{"compound": "LuCuAl", "space_group": "P-62m", "method": "r²SCAN", "mean atoms-in-molecules (AIM) basin volume for Lu [Å³]": 15.3, "mean atoms-in-molecules (AIM) basin volume for Cu [Å³]": 23.2, "mean atoms-in-molecules (AIM) basin volume for Al [Å³]": 15.0}
{"compound": "ScPd2Au8", "space_group": "C2/m", "method": "r²SCAN", "shortest Au–Au distance [Å]": 2.84, "shortest Pd–Au bond length [Å]": 2.85, "shortest Sc–Au bond length [Å]": 2.89}
{"compound": "Rb2NpS3", "space_group": "C2/m", "method": "r2SCAN+rVV10 shifted to the HSE06 gap", "n(589 nm, E ⊥ ab)": 2.11, "refractive index along the b axis at 589 nm": 2.28, "RI at 589 nm (along a)": 2.36}
{"compound": "GdTaO4", "space_group": "Cmc21", "method": "r²SCAN", "n-type DOS effective mass [m0]": 4.2, "CB effective density of states at 300 K [cm^-3]": 2.2e+20, "gap to the next-higher conduction band in the same spin channel [eV]": 0.05, "effective mass of holes [m0]": 2.9, "mh* (DOS) [m0]": 7.7, "Nv at 300 K [cm^-3]": 5.3e+20}